DFT results

1. N/Mo(100) at a coverage of 2.5 atoms/nm², recoil ejection of Mo from the surface, out-of-plane outward kick to Mo, surface bonds 9 Mo-Mo and 2 Mo-N, 0.47 Å below the highest atom, 0.79 nm² cell, T 0 K: r2SCAN molecular dynamics (remark: not checked against measurements; r2SCAN probably overstates the slab's magnetism) estimated outward kinetic energy of the ejected Mo atom after a recoil of 9.866 eV 3.25 eV
2. single adatom of Co on Ru(0001) with one quarter of its top-layer sites taken by Bi: RPBE (remark: not checked against measurements; the adatom is metastable, as it's lower once it enters or rearranges the surface; the clean slab's structure differs between functionals; the added element's arrangement is assumed) E$_a$ for hopping along the fast-diffusion direction 0.844 eV, energy barrier for the exchange mechanism with a surface atom 0.601 eV
3. 1T-SnS$_2$-monolayer-supported Ag3 cluster, adsorbed without reacting with the surface: PBEsol (remark: the same calculation in r2SCAN+rVV10 missed its lab check) flat-lying to heaped or upright conversion energy -0.49 eV
4. Os + Hg system (two neutral atoms in free space), lowest-energy state found, with respect to the isolated atoms: scalar-relativistic LDA (remark: not checked against measurements; lacks spin-orbit coupling, which matters here) two-body interaction energy at 2 Å separation 2.959 eV, two-body interaction energy at 2.2 Å separation 0.430 eV, two-body interaction energy at 2.4 Å separation -0.522 eV, two-body interaction energy at 2.6 Å separation -0.786 eV